Simulation summary

Calculations on Ga on Si's site next to interstitial Co in diamond cubic Si (Fd-3m) (charge 0, spin 1, about C3v symmetry) with DD-PBE0 on HSE06 geometries yield a net spin on all the Co atoms of 1.59 electrons, a net spin on all the Ga atoms of 0.07 electrons and a net spin on all the Si atoms of 0.33 electrons.